First-principles data

Co$_7$Ag intermetallic (space group Cm, No. 8) by PBEsol -> electronic density of states near the Fermi level (within about 0.4 eV) 0.988 states/eV per atom, spin polarization near the Fermi level -60.91 %, max. atomic spin moment m$_s$ 1.681 μB
Ti$_4$NiGaN$_2$ (titanium nickel gallium nitride) (space group P$\bar{6}$m2, No. 187) by r2SCAN -> electronic density of states near the Fermi level (within about 0.4 eV) 0.596 states/eV per atom
Bi3SbTe2 (space group C2/c) by r2SCAN (remark: doubtful: it relaxed to a cell whose proportions differ from the given one's by over 8%) -> electronic density of states near the Fermi level (within about 0.4 eV) 0.619 states/eV per atom
PdNiCuGa intermetallic (space group I$\bar{4}$m2, No. 119), substitutional zinc on the gallium site, 1 in 8 by r2SCAN -> electronic density of states near the Fermi level (within about 0.4 eV) 0.328 states/eV per atom
Zr$_3$Zn$_3$N (zirconium zinc nitride) (space group Fd$\bar{3}$m, No. 227), substitutional gallium on the zinc site (12-fold site), 1 in 12 by MGGAC -> electronic density of states near the Fermi level (within about 0.4 eV) 0.591 states/eV per atom
C$_3$N$_2$Ti$_8$ (space group C2/m, No. 12), neutral carbon vacancy (site 1 of 2), 26-atom cell by PBEsol -> electronic density of states near the Fermi level (within about 0.4 eV) 0.596 states/eV per atom
W5Mo3 (space group P4/mmm) by HISS -> electronic density of states near the Fermi level (within about 0.4 eV) 0.338 states/eV per atom
Al$_2$Mn$_2$NiRuTi$_2$ (space group P$\bar{4}$m2, No. 115) by PBEsol -> electronic density of states near the Fermi level (within about 0.4 eV) 1.020 states/eV per atom, spin polarization near the Fermi level -50.82 %, max. atomic spin moment m$_s$ 1.792 μB
Rh$_3$Mg$_2$Ga intermetallic (space group P4/mmm, No. 123) by HSEsol -> electronic density of states near the Fermi level (within about 0.4 eV) 0.279 states/eV per atom
BaIr$_2$ intermetallic (space group P4$_3$32, No. 212), neutral oxygen interstitial, 24-atom cell by LAK -> electronic density of states near the Fermi level (within about 0.4 eV) 0.553 states/eV per atom
Y$_6$In$_2$C (yttrium indium carbide) (space group Fm$\bar{3}$m, No. 225), substitutional phosphorus on the carbon site, 1 in 4 by PBEsol -> electronic density of states near the Fermi level (within about 0.4 eV) 0.680 states/eV per atom
Ba2HfFeO6 (space group Fm-3m) by HSE06 (remark: doubtful: the run may have ended in a false, metastable or unconverged electronic or spin state) -> electronic density of states near the Fermi level (within about 0.4 eV) 0.000 states/eV per atom, max. atomic spin moment m$_s$ 1.904 μB
YPtAs (yttrium platinum arsenide) (space group P6$_3$/mmc, No. 194), substitutional hafnium on the yttrium site (site 1 of 2), 1 in 12 by PBEsol -> electronic density of states near the Fermi level (within about 0.4 eV) 0.292 states/eV per atom
alpha-Cr$_2$Ti, substitutional antimony on the titanium site, 1 in 8 by LDA -> electronic density of states near the Fermi level (within about 0.4 eV) 0.707 states/eV per atom
Mg3Sc2Au2Zn (space group P-4m2), Ga substituting for Zn, 1 in 4 by MS-B86bl -> electronic density of states near the Fermi level (within about 0.4 eV) 0.453 states/eV per atom
Rh$_3$Cu$_3$Ni$_2$ intermetallic (space group Amm2, No. 38) by r2SCAN -> electronic density of states near the Fermi level (within about 0.4 eV) 1.067 states/eV per atom, spin polarization near the Fermi level -42.06 %, max. atomic spin moment m$_s$ 0.819 μB